- hydrolysis of the Si-O bond in SiF₃-OB(OH)₂ (a borosilicate glass cluster model) by water in aqueous solution, +3 explicit H2O, pure H2O, associative: LC-ωPBE-D3(BJ)/SMD//B3LYP-D4 (remark: this method missed its lab check; the change with temperature is unreliable) log10 of the pseudo-first-order Eyring rate constant per bond in s⁻¹ at 80 °C in pure water 7.1, log10 of the pseudo-first-order Eyring rate constant per bond in s⁻¹ at 160 °C in pure water 6.9
- water attack on cluster-modeled AlN (Al(OH)₂(H₂O)-NHAl(OH)₂(H₂O)) with Al-N bond rupture in aqueous solution, microsolvated by 3 additional waters, hydrolysis in pure water: PBE0-D3(BJ)/SMD//B3LYP-D4 (remark: this method missed its lab check; the change with temperature is unreliable; the metal has fewer neighbors than in many solids, so may react far more easily than its film; the metal may hold too few waters; ωB97M-V's barriers on metals are below measured ones; forms with a further bridge, which can be much lower, were left out) log10 of the pseudo-first-order Eyring rate constant per bond in s⁻¹ at 80 °C in pure water 4.2, log10 of the pseudo-first-order Eyring rate constant per bond in s⁻¹ at 160 °C in pure water 4.3
- aqueous cleavage of the Ge-O bond of GeH(GeH3)2-OH (a cluster model of germanium) by H2O2 (keeping its O-O bond), with 3 extra explicit water molecules and 1 M etchant, via an associative route: PBE0-D3(BJ)/SMD//B3LYP-D4 (remark: this method missed its lab check; the change with temperature is unreliable) base-10 logarithm of the per-bond Eyring rate in s⁻¹ at 80 °C and an etchant concentration of 1 mol L⁻¹ -2.5
- the aqueous cleavage of the Si-O bond of Si(CH3)3-OSi(OH)3 (a cluster model of a silylated oxide or low-k film) by water (helped by NH3), 3 further explicit waters, etchant at 1 mol/L, direct path with no adduct: PBE0-D3(BJ)/SMD//B3LYP-D4 (remark: this method missed its lab check; the change with temperature is unreliable) base-10 logarithm of the per-bond Eyring rate in s⁻¹ at 80 °C and an etchant concentration of 1 mol L⁻¹ -2.5
- the aqueous cleavage of the Si-O bond of Si(CH3)3-OSiH3 (a cluster model of a low-k organosilicate) by OH⁻ with N(CH3)4⁺, 3 further explicit waters, etchant at 1 mol/L, its parts already together, associative path: r2SCAN-D4/SMD//B3LYP-D4 (remark: this method missed its lab check; the change with temperature is unreliable) lg(k/s⁻¹) per bond from Eyring theory at 80 °C and c(preassociated etchant) = 1 mol/L 0.7
- rupture of the Si–N linkage upon H₂F₃⁻ attack on Si(NHSiH₃)₂F–NHSiH₃ (a molecular model of silicon nitride) in aqueous media, with 3 extra explicit water molecules and 1 M etchant, via an associative route: r2SCAN-D4/SMD//B3LYP-D4 (remark: this method missed its lab check; the change with temperature is unreliable; ωB97M-V's Si-N barriers are far below those from measured etch rates) base-10 logarithm of the per-bond Eyring rate in s⁻¹ at 80 °C and an etchant concentration of 1 mol L⁻¹ 6.2
- Si–Si bond cleavage by aqueous OH⁻ at the (111)-like SiH-Si corner site of the H-terminated Si10 cage cluster, 3 additional explicit water molecules, 1 M etchant, direct pathway without adduct formation: LC-ωPBE-D3(BJ)/SMD//B3LYP-D4 (remark: this method missed its lab check; the change with temperature is unreliable) base-10 logarithm of the per-bond Eyring rate in s⁻¹ at 80 °C and an etchant concentration of 1 mol L⁻¹ -0.2
- HF₂⁻ attack on GeF₃-H in water leading to Ge–H cleavage, with 3 extra explicit water molecules and 1 M etchant, via an associative route: r2SCAN-D4/SMD//B3LYP-D4 (remark: this method missed its lab check; the change with temperature is unreliable; ωB97M-V's barriers for Ge and SiGe are far above those from measured etch rates) base-10 logarithm of the per-bond Eyring rate in s⁻¹ at 80 °C and an etchant concentration of 1 mol L⁻¹ 6.4